{"compound": "PdGeTe", "space_group": "P2_13", "system": "Pd(Te)^× defect, 24-atom supercell, elemental reference states", "method": "HSE06", "remark": "doubtful: it includes the strain energy of another functional's geometry", "defect formation energy [eV]": 1.29}
{"compound": "CoAuSn6", "space_group": "R-3", "system": "Al substituting for Co, 1 in 4", "method": "r2SCAN+rVV10", "remark": "doubtful", "substitution energy [eV]": 0.37}
{"compound": "FrMnBr3", "space_group": "P63/mmc", "system": "S substituting for Br, 1 in 18", "method": "PBEsol", "remark": "not the ground state", "net spin moment of the cell [μB]": 29, "largest spin moment on one atom [μB]": 4.450}
{"compound": "Mo2Nb2Zr", "space_group": "Cmcm", "system": "(001) slab, 4.7 Å thin film", "method": "LDA", "work function [eV]": 4.12}